{"compound": "LiLa2FeO6", "space_group": "No. 148", "system": "K_La center, substituted fraction x = 1/8", "method": "r²SCAN+rVV10", "remark": "not the ground state", "M_tot per cell [Bohr magnetons]": 14, "highest spin magnetic moment among all atomic sites [Bohr magnetons]": 2.377}
{"compound": "Sb2Se2Te", "space_group": "No. 160", "system": "Re_Sb center (next to 6 Se), 25% Re substitution", "method": "rVV10", "remark": "doubtful", "M_tot per cell [Bohr magnetons]": 0.123, "highest spin magnetic moment among all atomic sites [Bohr magnetons]": 0.092}